Relaxed structures from a DFT study of the As vacancy at the Ga core of the perfect 60° dislocation in GaAs (F-43m)

They can include metastable forms and reference structures, such as a clean host or a free molecule. Learned potentials proposed many of the starting structures, and made any amorphous part.

The defect in the dipole's cell (As287Ga288, charge +2), relaxed in r2SCAN:
575
Lattice="18.9511 -19.7375 -0.8986 22.6495 19.7375 0.508 0 0 16.0337" pbc="T T T"
As 24.891 -0.39 -0.187
Ga 27.137 0.51 -0.174
As 23.05 -3.684 0.019
Ga 18.342 -2.885 -0.002
Ga 25.359 -2.824 0.025
Ga 23.2 -6.149 0.144
As 16.1 -3.763 0.083
As 20.631 -16.86 0.206
Ga 23.017 -16.022 0.205
As 23.185 -13.554 0.234
As 25.608 -10.266 0.232
Ga 20.933 -9.443 0.221
As 20.89 -6.98 0.162
As 27.964 -6.904 0.209
Ga 16.262 -6.209 0.219
As 30.35 -3.422 0.175
Ga 16.092 -16.033 0.266
As 16.259 -13.584 0.317
Ga 25.552 -12.761 0.254
Ga 18.573 -12.738 0.26
As 18.624 -10.282 0.263
Ga 27.954 -9.433 0.278
Ga 30.301 -5.994 0.281
Ga 14.039 -9.516 0.376
As 14.002 -7.086 0.383
Ga 11.649 -3.021 0.408
As 11.14 -0.648 0.383
As 11.745 -10.345 0.499
Ga 32.857 -2.811 0.48
Ga 9.477 -6.374 0.616
As 7.164 -7.056 0.724
As 9.474 -3.993 0.746
As 33.462 -0.37 0.666
As 40.422 -0.441 0.659
Ga 35.913 0.434 0.679
Ga 31.815 3.833 0.705
As 36.405 2.86 0.825
Ga 5.174 -2.858 0.876
Ga 34.372 6.973 0.933
Ga 1.195 0.441 1.045
As 32.036 6.235 1.033
As 5.709 -0.442 1.07
Ga 8.134 0.33 1.067
As 8.819 2.743 1.139
Ga 29.813 10.275 1.162
Ga 11.358 3.449 1.272
As 11.314 6 1.257
Ga 13.651 6.917 1.337
Ga 27.572 7.042 1.274
As 13.657 9.44 1.283
As 27.531 9.469 1.266
Ga 25.335 13.584 1.344
Ga 29.587 2.511 1.449
As 18.408 6.146 1.424
As 25.312 6.196 1.385
Ga 20.712 6.978 1.425
As 20.67 9.44 1.389
Ga 16.003 10.26 1.357
Ga 22.972 10.281 1.366
As 16.067 12.749 1.355
As 23.03 12.737 1.386
Ga 18.426 13.545 1.4
As 25.508 16.037 1.42
As 16.262 2.83 1.476
As 23.252 2.862 1.537
Ga 18.567 3.68 1.513
Ga 25.49 3.762 1.501
As 18.623 16.012 1.454
Ga 20.997 16.857 1.464
As 14.452 -0.545 1.551
Ga 16.685 0.382 1.677
As 21.386 -0.436 1.766
As 28.654 0.071 1.772
Ga 23.647 0.421 1.763
As 19.53 -3.715 2.023
Ga 21.811 -2.876 1.989
As 26.701 -3.513 2.068
Ga 14.935 -2.931 2.067
Ga 29.079 -2.581 2.111
As 17.174 -16.886 2.247
Ga 19.523 -16.017 2.215
Ga 22.043 -12.718 2.237
As 22.108 -10.246 2.226
Ga 24.445 -9.416 2.225
As 17.42 -7.019 2.223
As 24.434 -6.921 2.161
Ga 19.703 -6.171 2.155
Ga 26.773 -6.048 2.188
As 19.706 -13.557 2.256
Ga 15.148 -12.748 2.327
As 29.119 -10.317 2.298
Ga 17.472 -9.468 2.268
As 31.479 -6.89 2.312
As 15.179 -10.312 2.366
Ga 12.869 -6.278 2.402
As 12.75 -3.864 2.392
Ga 10.626 -9.543 2.529
Ga 33.858 -6.142 2.454
As 34.016 -3.654 2.498
As 10.611 -7.143 2.591
Ga 36.451 -2.881 2.562
As 36.958 -0.445 2.678
Ga 39.348 0.415 2.669
Ga 32.933 0.731 2.733
Ga 6.076 -6.211 2.752
Ga 8.465 -3.096 2.791
As 32.852 3.112 2.841
Ga 35.293 3.784 2.784
As 6.163 -3.781 2.856
As 35.48 6.193 2.925
As 2.27 -0.418 3.042
As 9.05 -0.729 3.094
Ga 4.649 0.436 3.072
As 5.198 2.864 3.104
Ga 7.65 3.621 3.138
Ga 30.952 7.072 3.075
As 30.956 9.479 3.134
As 7.757 6.113 3.163
Ga 10.138 6.888 3.239
As 12.671 2.702 3.316
Ga 28.7 3.812 3.285
As 28.699 6.235 3.255
Ga 12.489 10.312 3.266
Ga 26.397 10.294 3.284
As 26.43 12.732 3.329
Ga 13.153 0.234 3.434
Ga 14.994 3.631 3.436
As 14.88 6.117 3.366
As 21.882 6.157 3.436
Ga 17.208 6.958 3.413
Ga 24.156 7.011 3.393
As 17.181 9.435 3.371
As 24.112 9.458 3.363
Ga 19.509 10.256 3.392
As 19.575 12.722 3.402
Ga 21.902 13.56 3.398
Ga 24.436 16.886 3.438
As 19.782 2.855 3.542
Ga 22.059 3.703 3.523
As 22.1 16.019 3.458
As 26.505 2.947 3.571
As 17.91 -0.446 3.728
Ga 20.175 0.407 3.728
Ga 27.13 0.561 3.669
As 24.902 -0.406 3.78
As 23.042 -3.693 4.019
Ga 18.344 -2.88 4.003
Ga 25.35 -2.838 4.028
Ga 23.196 -6.157 4.147
As 16.102 -3.755 4.09
As 20.632 -16.861 4.208
Ga 16.049 -16.033 4.23
Ga 23.018 -16.022 4.209
As 23.185 -13.554 4.24
As 25.61 -10.265 4.238
Ga 20.929 -9.447 4.224
As 20.886 -6.984 4.166
As 27.966 -6.902 4.217
Ga 16.27 -6.197 4.226
As 30.35 -3.413 4.205
As 16.248 -13.585 4.317
Ga 25.552 -12.76 4.258
Ga 18.565 -12.741 4.26
As 18.619 -10.285 4.266
Ga 27.956 -9.432 4.279
Ga 30.304 -5.989 4.28
Ga 14.062 -9.488 4.387
As 14.012 -7.066 4.391
Ga 11.649 -3.024 4.414
As 11.14 -0.651 4.39
As 11.776 -10.298 4.513
Ga 32.856 -2.79 4.492
Ga 9.477 -6.379 4.622
As 7.165 -7.064 4.728
As 40.423 -0.443 4.663
Ga 35.915 0.444 4.695
As 9.474 -3.996 4.752
As 33.468 -0.355 4.77
As 36.34 2.878 4.777
Ga 5.175 -2.858 4.884
Ga 1.196 0.438 5.049
Ga 32.037 3.965 5.039
Ga 34.418 7.036 4.965
As 5.709 -0.442 5.078
Ga 8.135 0.331 5.075
As 8.821 2.743 5.148
As 32.106 6.349 5.06
Ga 29.811 10.264 5.164
As 29.83 3.108 5.286
Ga 11.361 3.449 5.281
As 11.315 6 5.265
Ga 13.653 6.916 5.346
Ga 27.552 7.059 5.266
As 13.659 9.439 5.292
As 27.52 9.481 5.274
Ga 25.335 13.584 5.349
As 18.407 6.146 5.434
As 25.294 6.203 5.407
Ga 20.711 6.977 5.436
As 20.671 9.439 5.398
Ga 16.004 10.259 5.366
Ga 22.972 10.281 5.374
As 16.067 12.748 5.365
As 23.03 12.737 5.394
Ga 18.427 13.544 5.408
As 25.508 16.036 5.428
As 16.261 2.831 5.485
Ga 18.565 3.681 5.521
Ga 25.382 3.767 5.544
As 18.623 16.011 5.461
Ga 20.998 16.856 5.471
As 14.452 -0.542 5.559
As 23.173 2.856 5.574
Ga 16.686 0.383 5.685
Ga 23.659 0.424 5.743
As 21.394 -0.439 5.764
As 28.26 -0.361 5.792
As 19.53 -3.714 6.029
Ga 21.811 -2.879 5.994
As 26.614 -3.655 6.076
Ga 14.937 -2.927 6.075
Ga 28.954 -2.758 6.145
As 17.15 -16.881 6.224
Ga 19.504 -16.022 6.205
Ga 22.031 -12.734 6.242
As 22.09 -10.267 6.232
Ga 24.423 -9.451 6.232
As 17.426 -7.012 6.23
As 24.393 -6.975 6.169
Ga 19.708 -6.169 6.162
Ga 26.72 -6.134 6.2
Ga 30.232 0.896 6.155
As 19.695 -13.565 6.258
Ga 15.173 -12.729 6.343
As 29.117 -10.316 6.304
Ga 17.484 -9.459 6.277
As 31.478 -6.886 6.318
As 15.198 -10.296 6.375
Ga 12.875 -6.268 6.413
As 12.751 -3.856 6.401
Ga 10.637 -9.524 6.542
Ga 33.856 -6.136 6.462
As 34.015 -3.649 6.506
As 10.616 -7.127 6.602
Ga 36.448 -2.878 6.566
As 36.965 -0.443 6.682
Ga 39.346 0.419 6.669
Ga 6.079 -6.213 6.757
Ga 8.468 -3.096 6.798
Ga 32.54 0.73 6.825
As 6.165 -3.781 6.862
Ga 35.443 3.792 6.854
As 35.53 6.21 6.939
As 2.268 -0.418 7.049
As 33.16 3.078 6.956
As 9.052 -0.728 7.102
Ga 4.647 0.436 7.079
As 5.195 2.865 7.111
Ga 7.648 3.621 7.144
Ga 30.98 7.114 7.098
As 7.755 6.114 7.169
Ga 10.137 6.889 7.246
As 30.962 9.514 7.15
As 12.676 2.705 7.327
Ga 28.713 3.929 7.27
As 28.699 6.328 7.269
Ga 12.487 10.315 7.272
Ga 26.392 10.304 7.294
As 26.429 12.739 7.339
Ga 13.156 0.237 7.445
Ga 15.001 3.633 7.449
As 14.882 6.118 7.377
Ga 17.211 6.957 7.425
Ga 24.149 7.021 7.409
As 17.184 9.434 7.381
As 24.108 9.466 7.378
Ga 19.512 10.255 7.403
As 19.576 12.723 7.411
Ga 21.903 13.561 7.408
Ga 24.436 16.884 7.447
As 26.57 2.913 7.516
As 21.878 6.158 7.452
As 22.1 16.02 7.467
As 19.756 2.85 7.565
Ga 22.02 3.702 7.558
As 17.913 -0.447 7.734
Ga 20.179 0.405 7.731
As 24.822 -0.438 7.808
Ga 27.039 0.492 7.756
As 23.021 -3.711 8.031
Ga 18.345 -2.881 8.011
Ga 25.328 -2.874 8.036
As 16.103 -3.753 8.098
As 20.617 -16.859 8.208
Ga 23.007 -16.026 8.213
As 23.179 -13.559 8.247
As 25.603 -10.276 8.247
Ga 20.928 -9.453 8.235
As 20.877 -6.992 8.176
As 27.959 -6.924 8.226
Ga 16.274 -6.194 8.234
Ga 23.186 -6.174 8.158
As 30.338 -3.442 8.211
Ga 16.118 -16.037 8.263
As 16.27 -13.584 8.33
Ga 25.547 -12.768 8.267
Ga 18.575 -12.741 8.273
As 18.623 -10.285 8.277
Ga 27.951 -9.444 8.291
Ga 30.3 -6.001 8.294
Ga 14.071 -9.481 8.394
As 14.016 -7.06 8.4
Ga 11.651 -3.017 8.426
As 11.141 -0.645 8.4
As 11.786 -10.291 8.521
Ga 32.87 -2.762 8.503
Ga 9.479 -6.369 8.633
As 7.166 -7.05 8.741
As 40.42 -0.436 8.668
As 33.517 -0.344 8.741
Ga 35.916 0.435 8.7
As 9.476 -3.988 8.763
As 36.461 2.857 8.821
Ga 5.175 -2.858 8.89
Ga 32.125 3.97 8.992
Ga 34.44 7.042 8.967
As 5.706 -0.441 9.086
Ga 8.133 0.33 9.083
Ga 1.192 0.44 9.055
As 32.128 6.355 9.068
As 8.817 2.743 9.155
As 29.899 3.108 9.202
Ga 29.815 10.281 9.179
Ga 11.358 3.45 9.289
As 11.313 6.001 9.273
Ga 27.547 7.097 9.283
As 13.657 9.44 9.298
As 27.519 9.51 9.29
As 18.411 6.146 9.449
As 25.308 6.192 9.405
Ga 13.651 6.918 9.354
As 20.673 9.44 9.412
Ga 16.003 10.26 9.373
Ga 22.974 10.285 9.39
As 16.067 12.749 9.371
As 23.03 12.74 9.407
Ga 18.426 13.549 9.415
Ga 25.337 13.583 9.363
As 25.508 16.037 9.438
As 16.266 2.833 9.505
Ga 25.432 3.748 9.508
Ga 20.715 6.978 9.451
As 18.622 16.016 9.467
Ga 20.996 16.862 9.477
As 14.459 -0.539 9.569
As 23.207 2.856 9.574
Ga 18.572 3.682 9.552
Ga 16.694 0.385 9.696
As 21.369 -0.444 9.783
As 28.272 -0.361 9.813
Ga 23.625 0.416 9.773
As 19.523 -3.717 10.04
Ga 21.803 -2.885 10.006
As 26.607 -3.661 10.085
Ga 14.94 -2.924 10.085
Ga 28.95 -2.775 10.142
Ga 30.268 0.893 10.1
Ga 19.525 -16.023 10.23
As 22.09 -10.269 10.243
Ga 24.422 -9.455 10.242
As 17.424 -7.013 10.24
As 24.39 -6.979 10.179
Ga 19.705 -6.172 10.173
Ga 26.718 -6.141 10.206
As 17.188 -16.886 10.26
As 19.702 -13.565 10.273
Ga 15.181 -12.729 10.349
Ga 22.034 -12.734 10.254
As 29.115 -10.323 10.315
Ga 17.486 -9.459 10.286
As 31.477 -6.896 10.328
As 15.202 -10.296 10.383
Ga 12.878 -6.264 10.422
As 12.755 -3.852 10.411
Ga 10.643 -9.519 10.547
Ga 33.855 -6.14 10.468
As 34.019 -3.656 10.51
As 10.62 -7.123 10.61
Ga 36.452 -2.875 10.578
As 36.978 -0.444 10.689
Ga 39.353 0.417 10.684
Ga 6.077 -6.206 10.768
Ga 8.466 -3.093 10.808
Ga 32.579 0.707 10.777
Ga 35.479 3.788 10.845
As 6.163 -3.776 10.873
As 33.201 3.061 10.925
As 35.542 6.207 10.944
As 9.051 -0.726 11.111
As 2.263 -0.414 11.058
Ga 4.643 0.436 11.088
As 5.187 2.864 11.118
Ga 31.001 7.117 11.099
Ga 7.643 3.619 11.152
Ga 28.75 3.928 11.191
As 7.752 6.111 11.179
As 30.969 9.517 11.158
As 12.669 2.705 11.335
As 28.72 6.325 11.257
Ga 10.134 6.886 11.256
Ga 12.486 10.31 11.282
Ga 26.398 10.301 11.319
As 14.879 6.119 11.385
Ga 17.207 6.96 11.434
Ga 24.168 7.009 11.413
As 17.18 9.437 11.389
As 24.116 9.457 11.388
Ga 19.508 10.26 11.411
As 19.574 12.727 11.419
As 26.431 12.738 11.356
Ga 21.901 13.567 11.417
Ga 13.155 0.237 11.451
As 26.612 2.914 11.508
Ga 14.991 3.633 11.458
As 21.894 6.156 11.465
As 22.098 16.026 11.475
Ga 24.435 16.888 11.455
As 19.807 2.859 11.587
Ga 22.093 3.704 11.585
As 17.917 -0.442 11.751
As 24.829 -0.436 11.817
Ga 20.184 0.411 11.756
Ga 27.048 0.49 11.772
As 23.021 -3.708 12.042
Ga 18.348 -2.877 12.025
Ga 25.328 -2.873 12.046
As 16.107 -3.751 12.109
As 20.627 -16.86 12.232
Ga 23.013 -16.026 12.23
Ga 20.928 -9.453 12.246
As 20.877 -6.991 12.187
As 27.959 -6.924 12.235
Ga 16.275 -6.193 12.244
Ga 23.185 -6.172 12.167
As 30.339 -3.445 12.211
Ga 16.115 -16.038 12.279
As 16.267 -13.585 12.343
As 23.182 -13.559 12.259
Ga 25.549 -12.767 12.278
Ga 18.574 -12.741 12.285
As 18.621 -10.286 12.288
As 25.604 -10.276 12.257
Ga 27.952 -9.443 12.3
Ga 30.3 -6.002 12.3
Ga 14.071 -9.483 12.401
As 14.017 -7.06 12.409
Ga 11.65 -3.018 12.434
As 11.142 -0.645 12.409
As 11.787 -10.294 12.526
Ga 32.872 -2.77 12.501
Ga 9.48 -6.371 12.641
As 7.166 -7.048 12.748
As 33.522 -0.356 12.725
As 40.419 -0.437 12.686
Ga 35.919 0.43 12.699
As 9.476 -3.989 12.771
As 36.453 2.855 12.838
Ga 5.173 -2.856 12.902
Ga 32.168 3.947 12.934
Ga 34.437 7.039 12.962
As 5.706 -0.439 13.095
Ga 8.132 0.331 13.092
Ga 1.192 0.441 13.071
As 29.946 3.072 13.112
As 32.13 6.338 13.073
As 8.815 2.744 13.164
Ga 29.817 10.284 13.182
Ga 11.355 3.45 13.298
As 11.311 6.001 13.283
Ga 27.582 7.055 13.293
As 13.655 9.441 13.309
As 27.536 9.48 13.307
As 25.332 6.196 13.422
Ga 13.649 6.918 13.364
As 20.67 9.442 13.416
Ga 16.001 10.261 13.382
Ga 22.972 10.283 13.393
As 16.067 12.749 13.379
As 23.029 12.74 13.412
Ga 18.425 13.549 13.425
Ga 25.334 13.588 13.373
As 25.506 16.04 13.447
As 16.263 2.832 13.505
Ga 18.568 3.682 13.547
As 18.409 6.147 13.452
Ga 20.713 6.98 13.455
As 18.623 16.015 13.478
Ga 20.996 16.861 13.49
As 14.453 -0.542 13.577
As 23.316 2.874 13.617
Ga 25.574 3.768 13.553
Ga 16.686 0.384 13.705
As 21.403 -0.426 13.8
As 28.255 -0.361 13.83
Ga 23.671 0.428 13.8
Ga 21.817 -2.87 14.021
As 19.535 -3.709 14.052
As 26.612 -3.653 14.094
Ga 14.938 -2.927 14.094
Ga 28.952 -2.764 14.133
Ga 30.259 0.872 14.074
Ga 19.519 -16.022 14.246
As 24.393 -6.973 14.188
Ga 19.709 -6.166 14.184
Ga 26.72 -6.132 14.212
As 17.172 -16.884 14.282
As 19.7 -13.564 14.284
Ga 22.035 -12.732 14.264
As 22.092 -10.266 14.253
As 29.116 -10.315 14.326
Ga 17.483 -9.459 14.297
Ga 24.424 -9.45 14.25
As 17.427 -7.012 14.25
As 31.477 -6.886 14.339
Ga 15.172 -12.731 14.359
As 15.195 -10.299 14.393
Ga 12.877 -6.268 14.43
As 12.753 -3.856 14.419
Ga 33.858 -6.14 14.477
As 34.021 -3.655 14.515
Ga 10.645 -9.52 14.552
As 10.619 -7.125 14.619
Ga 36.451 -2.881 14.589
As 36.963 -0.446 14.701
Ga 39.347 0.418 14.7
Ga 32.562 0.699 14.73
Ga 6.077 -6.21 14.778
Ga 8.466 -3.095 14.816
As 6.163 -3.779 14.881
As 33.178 3.035 14.905
Ga 35.465 3.795 14.856
As 35.524 6.206 14.95
As 9.05 -0.728 15.119
As 2.268 -0.416 15.069
Ga 4.647 0.437 15.099
As 5.195 2.865 15.131
Ga 31 7.143 15.095
Ga 7.647 3.622 15.164
Ga 29.082 3.874 15.231
As 7.755 6.114 15.19
As 30.971 9.532 15.164
As 12.67 2.703 15.341
As 28.757 6.271 15.288
Ga 10.136 6.89 15.266
Ga 12.486 10.315 15.292
Ga 26.398 10.296 15.319
As 14.879 6.118 15.391
Ga 17.207 6.959 15.439
Ga 24.162 7.013 15.419
As 17.181 9.436 15.396
As 24.113 9.459 15.389
Ga 19.508 10.258 15.418
As 19.574 12.725 15.427
As 26.43 12.734 15.359
Ga 21.901 13.562 15.424
Ga 13.153 0.235 15.46
Ga 14.993 3.632 15.463
As 21.888 6.156 15.463
As 22.099 16.021 15.484
Ga 24.435 16.888 15.466
As 19.788 2.854 15.572
As 26.824 2.95 15.61
Ga 22.066 3.701 15.564
As 17.912 -0.449 15.755
Ga 20.177 0.407 15.757
